DFT-PBE run on HfO2 in P42/nmc, neutral Hf vacancy, under +1% of biaxial strain in the (001) plane, 24-atom cell, Hf-rich finished: E_f = 16.00 eV
SevenNet-0 (machine-learned potential) run on InGaN2 in P3m1, neutral Ga vacancy (site 2 of 2), under +2.4% of biaxial strain in the (0001) plane (on the ordered crystal's own axes), 32-atom cell, from the pure elements finished: E_f = 6.57 eV
DFT (LDA) run on brownmillerite barium indium oxide, neutral O vacancy (V_O) (site 1 of 3), 36-atom cell, from the pure elements (remark: doubtful: it includes the strain energy of another functional's geometry) finished: E_f = 3.86 eV
r2SCAN+D3(BJ)-ATM run on MoSSe in Pnma, neutral S vacancy (V_S), 24-atom cell, from the pure elements (remark: doubtful: it includes the strain energy of another functional's geometry) finished: E_f = 3.51 eV
SevenNet-0 (machine-learned potential) run on cotunnite-type calcium dihydride in Pnma, neutral H vacancy (V_H) (4-fold site), 24-atom cell, Ca-rich finished: E_f = -0.20 eV
DFT-PBEsol run on NbW2MoSe8 in Pmm2, neutral Se vacancy (next to 2 Nb and 1 W), 24-atom cell, from the pure elements (remark: doubtful: it includes the strain energy of another functional's geometry) finished: E_f = 2.54 eV
DFT-PBE run on Pt3Pd2Ni3Si4 in Pm, neutral Pt-on-Ni antisite (4-fold site), 24-atom cell, from the pure elements finished: E_f = -0.08 eV
PET-OMat-S (machine-learned potential) run on Co2ZrSi2 in I4/mmm, neutral antisite Zr on the Co sublattice (Zr_Co), 25-atom cell, from the pure elements finished: E_f = 2.69 eV
SevenNet-0 (machine-learned potential) run on Ge2STe in Pm, neutral native Ge interstitial (Ge_i), 32-atom cell, from the pure elements finished: E_f = 0.59 eV
DFT-PBE run on MgZnO2 in P-4m2, neutral H interstitial, 32-atom cell, from the pure elements (remark: doubtful: it includes the strain energy of another functional's geometry) finished: E_f = 2.07 eV
PET-OMat-S (machine-learned potential) run on MgZnSe2 in P3m1, neutral Mg vacancy (V_Mg) (site 3 of 3), 36-atom cell, from the pure elements finished: E_f = 4.47 eV
DFT (LDA) run on diarsenic triselenide in C2/m, neutral Se vacancy (V_Se) (site 1 of 3), 30-atom cell, As-rich (remark: doubtful: it includes the strain energy of another functional's geometry) finished: E_f = 1.36 eV
DFT-PBE run on Hf3ZrO8 in Amm2, neutral native Zr interstitial (Zr_i), 24-atom cell, from the pure elements (remark: doubtful) finished: E_f = 4.11 eV
PBE+D3(BJ) run on CaMg2Bi2 in P-3m1, neutral Mg-on-Ca antisite, 30-atom cell, from the pure elements (remark: doubtful: it includes the strain energy of another functional's geometry) finished: E_f = 1.91 eV
PET-OMat-S (machine-learned potential) run on PdAgCu2 in P4/mmm, neutral Pd vacancy (V_Pd), 32-atom cell, from the pure elements finished: E_f = 1.62 eV
DFT-PBE run on WC-type tantalum(III) nitride, neutral native N interstitial (N_i), 36-atom cell, N-rich (remark: doubtful: it includes the strain energy of another functional's geometry) finished: E_f = 4.76 eV
PET-OMat-S (machine-learned potential) run on PtHg4 in Im-3m, neutral Pt vacancy, 25-atom cell, Hg-rich finished: E_f = 0.73 eV
SevenNet-l3i5 (machine-learned potential) run on elemental iron in I4/mmm, neutral Fe vacancy (V_Fe), under -1% of biaxial strain in the (001) plane, 32-atom cell, from the pure elements finished: E_f = 1.28 eV; vs measured: Fe (α, Im-3m): vacancy formation energy = 1.6 eV (paramagnetic)
DFT-PBEsol run on LiIrGa2 in I4/mmm, neutral Li vacancy (V_Li), under +1.5% of biaxial strain in the (001) plane, 32-atom cell, from the pure elements finished: E_f = 0.72 eV
PET-OMat-S (machine-learned potential) run on Mg3Zn4O7 in R3m, neutral antisite Mg on the Zn sublattice (Mg_Zn) (site 4 of 4), 42-atom cell, from the pure elements finished: E_f = -2.36 eV
DFT-r2SCAN run on Ta2NbN3 in P3, neutral N vacancy (V_N) (next to 2 Nb and 3 Ta), 36-atom cell, from the pure elements finished: E_f = 3.60 eV
DFT (LDA) run on Mg3Cu3As4 in P-43m, neutral Mg interstitial, 40-atom cell, from the pure elements (remark: doubtful: it includes the strain energy of another functional's geometry) finished: E_f = -2.21 eV
PBEsol+D3(BJ) run on CdHgTe2 in R3m, neutral Te-on-Hg antisite, 28-atom cell, from the pure elements (remark: doubtful: it includes the strain energy of another functional's geometry) finished: E_f = 1.52 eV
PET-OMat-S (machine-learned potential) run on Nb2CN in Pmm2, neutral Nb vacancy (V_Nb) (next to 2 C and 4 N), 32-atom cell, from the pure elements finished: E_f = 4.79 eV